Crystal; Space group; System; Theory; Remark; Result
H-passivated Si(100)-2×1 surface made up of H–Si–Si–H dimers; -; "band of the bend of CH bonded to two C and Ru (the 4th highest in wavenumber of 5 such; 4 modes per cell) at the reacting site after the step Si-H* + Ru(EtCp)(dmpd) → Si-Ru(EtCp)* + Hdmpd (dmpd = 2,4-dimethylpentadienyl), in-plane cell area of 1.2 nm²"; r2SCAN+rVV10; the product may have lower forms; "intensity-weighted band centre (harmonic) 872 cm⁻¹; harmonic wavenumber after deuteration (H → D) 680 cm⁻¹"
SiO2(101) (α-cristobalite, 4.9 single silanols/nm²); -; "loss peak (mostly the Si-O stretch of O bonded to Mg and Si; the higher in wavenumber of 2 such) in the infrared difference spectrum (after less before, reacting groups only, field normal to the surface, 20 cm-1 line width) of the step Mg-O-H* + Hf(NMe2)4 → Mg-O-Hf(NMe2)3* + HNMe2 (earlier: MgCp2 binds at O-H and loses Cp as CpH, then H2O replaces the grafted group's Cp with OH, releasing CpH), in-plane cell area of 1.6 nm²"; r2SCAN+rVV10; "such values missed their lab check in r2SCAN+rVV10; other bonds also changed, which the equation doesn't show; the product may have lower forms"; harmonic frequency 1098 cm⁻¹
hydroxylated α-Al2O3(1-102) surface with 4.1 terminal and 4.1 bridging OH groups per nm²; -; "gain peak (mostly the O-H stretch of hydrogen-bonded OH bonded to three Al; the 2nd highest in wavenumber of 3 such) in the infrared difference spectrum (after less before, reacting groups only, field normal to the surface, 20 cm-1 line width) of the step O-H* + SiMe3(NMe2) → O-SiMe3* + HNMe2, in-plane cell area of 1.2 nm²"; r2SCAN+rVV10; "such values missed their lab check in r2SCAN+rVV10; the product may have lower forms"; harmonic frequency 2925 cm⁻¹
bare Ge(100), with buckled dimers (p(2×2)); -; "band of the skeletal bend at Ge bonded to three Ge and N (mixed with the motion of the slab's own bonds; skeletal bend at N bonded to two C and Ge; one mode per cell) at the reacting site after the step Hf(NMe2)4 → Hf(NMe2)3* + NMe2*, 1.3 nm² cell"; r2SCAN+rVV10; the product may have lower forms; "harmonic frequency 305 cm⁻¹; harmonic wavenumber after deuteration (H → D) 284 cm⁻¹"
clean (0001) surface of ruthenium; -; "band of the C-O stretch of CO bonded to W (the higher in wavenumber of 2 such; one mode per cell) at the reacting site before the step W(CO)5* → W(CO)4* + CO* (earlier: W(CO)6 dissociates at its bond to CO), in-plane cell area of 1.0 nm²"; PBEsol; such values missed their lab check in r2SCAN+rVV10; harmonic frequency 2068 cm⁻¹
hydroxylated monoclinic HfO2(-111), with 2.3 terminal OH and 2.3 bridging OH per nm²; -; "band of the rock of CH3 bonded to In (the lower in wavenumber of 2 such; 2 modes per cell) at the reacting site after the step O-H* + InMe3 → O-InMe2* + CH4, 1.3 nm² cell"; r2SCAN+rVV10; "such values missed their lab check in r2SCAN+rVV10; noisy force constants; the product may have lower forms"; "intensity-weighted band centre (harmonic) 669 cm⁻¹; harmonic wavenumber after deuteration (H → D) 511 cm⁻¹"
a-InGaZnO4 terminated by OH at an areal density of 6.9 nm⁻²; -; band of the O-H stretch of hydrogen-bonded OH bonded to two Zn (one mode per cell) at the reacting site after the step O-H* + O-ZnEt* → (O)2Zn* + C2H6 (earlier: ZnEt2 binds at O-H and loses Et as C2H6), in-plane cell area of 1.2 nm²; PBEsol; "such values missed their lab check in r2SCAN+rVV10; one small patch, and a learned potential made the glass; the product may have lower forms"; harmonic frequency 3425 cm⁻¹
monoclinic ZrO2; P21/c; N on O's site next to Y on Zr's site, charge +4, at a 3-fold site of O, C1 symmetry, local vibrational mode: the 3rd highest of 3; r2SCAN; "its lab check passed, but had no case like this; the structure may be metastable in r2SCAN"; "harmonic vibrational frequency 902 cm⁻¹; harmonic frequency ω with nitrogen-15 substituted for the defect's nitrogen-14 atom 897 cm⁻¹"
clean (110) surface of molybdenum; -; "band of the umbrella of CH3 bonded to three Mo (mixed with the antisymmetric deformation of CH3 bonded to three Mo; one mode per cell) at the reacting site after the step AlMe2(OiPr) → AlMe(OiPr)* + Me*, in-plane cell area of 1.1 nm²"; rev-vdW-DF2; "such values missed their lab check in r2SCAN+rVV10; the product may have lower forms"; harmonic frequency 1216 cm⁻¹
clean (111) surface of iridium; -; band of the umbrella of CH3 bonded to Ga (2 modes per cell) at the reacting site after the step GaMe3 → GaMe2* + Me*, in-plane cell area of 1.0 nm²; rev-vdW-DF2; "such values missed their lab check in r2SCAN+rVV10; the product may have lower forms"; intensity-weighted band centre (harmonic) 1135 cm⁻¹
bixbyite In2O3; Ia-3, cubic; oxygen-molybdenum pair (O_{i}–Mo_{In}), charge 0, C1 symmetry, local vibrational mode: the 3rd highest of 6, mostly of atoms other than the defect's O; HSE06 at r2SCAN's lattice; its lab check passed, but had no case like this; harmonic vibrational frequency 685 cm⁻¹
β-Si3N4(0001) with 6.0 NH2 and 6.0 NH per nm²; -; "band of the rock of CH3 bonded to C (mixed with the twist of CH2 bonded to C and Si; one mode per cell) at the reacting site after the step N-H* + Si(nPr)(OMe)3 → N-Si(nPr)(OMe)2* + MeOH, 1.5 nm² cell"; rev-vdW-DF2; "such values missed their lab check in r2SCAN+rVV10; the product may have lower forms"; harmonic frequency 1199 cm⁻¹